Simulation summary

| crystal | symmetry | system | method | strain energy [meV atom⁻¹] | applied uniaxial stress (σ > 0 for tension) [GPa] |
|---|---|---|---|---|---|
| Cs2SnGeI6 | P4/m | -2% uniaxial strain along [100] | PBEsol | 1.008 | -0.362 |
| monoclinic ordered Ta$_{0.5}$Nb$_{0.5}$N | No. 5 | uniaxial strain ∥ [100]: -1.2% | revTPSS | 3.233 | -7.784 |
| SnSi4C5 | R3m | -2.4% uniaxial strain along [1-100], other dimensions held | PBEsol | 8.941 | -10.53 |
| TaNbCo3Ga | P-6m2 | -0.8% uniaxial strain along [0001] | PET-OMat-S (machine-learned potential) | 0.625 | -1.970 |